PBEsol on r²SCAN+rVV10 geometries predicts that an unsupported (001) nanosheet comprising 6 cationic layers of antipolar Pbca-ZrO₂ (indexed on a 10.1 × 5.3 × 5.1 Å cell, bare, doped with 2 N for O and 1 O vacancy per 53 Å² cell, dopants in the outermost cation layer) (remark: not checked against measurements; includes a lasting rearrangement of the host) has a solution energy (taking up NH3 and giving off H2O) of 2.234 eV per N and a change on doping in the vacuum-level step (face near the dopants minus far face) of 0.31 eV. r²SCAN on r²SCAN+rVV10 geometries gives a free-standing (010) film of 6 cation layers cut from polar orthorhombic (Pca21) HfO2 (polar axis c, 2×1 cell, bare, doped with 2 N for O and 1 O vacancy per 53 Å² cell, dopants in the middle layers) (remark: not checked against measurements; the doped film is only metastable; includes a rearrangement of a face) a solution energy (taking up NH3 and giving off H2O) of 2.800 eV per N.